DFT results

HSE06 hybrid DFT predicts that a neutral Pt monovacancy (site 3 of 4) in YSc2Pt9 (P4/mmm, #123) (24-atom cell, from the pure elements) (remark: doubtful: it includes the strain energy of another functional's geometry) has a defect formation energy of 2.46 eV.

HSE06 hybrid DFT gives a neutral Ti vacancy in MgHfTi2O7 (C2) (33-atom cell, from the pure elements) a defect formation energy of 16.39 eV.

r2SCAN+D3(BJ) predicts that a neutral Sr monovacancy (site 3 of 3) in Sr3Ga3N5 (P-1, #2) (44-atom cell, from the pure elements) has a defect formation energy of 5.36 eV.

DFT-LDA predicts that a neutral P vacancy in BaScP2O8 (P-3m1) (36-atom cell, from the pure elements) (remark: doubtful: it includes the strain energy of another functional's geometry) has a defect formation energy of 14.31 eV.

r2SCAN meta-GGA gives a neutral Au vacancy (site 4 of 7) in MnAu14Ge (Amm2) (32-atom cell, from the pure elements) a defect formation energy of 0.14 eV.

SevenNet-l3i5 (machine-learned potential) gives a neutral Te monovacancy in Sc2TeS (R3m, #160) (28-atom cell, from the pure elements) a defect formation energy of 2.92 eV.

r2SCAN meta-GGA gives a neutral O monovacancy (3-fold site) in MgC2O4 (P21/c, #14) (28-atom cell, from the pure elements) a defect formation energy of 5.48 eV.

HSE06 hybrid DFT gives a neutral Be monovacancy in KBe4As3 (P4/mmm, #123) (32-atom cell, from the pure elements) (remark: doubtful: it includes the strain energy of another functional's geometry) a defect formation energy of 1.39 eV.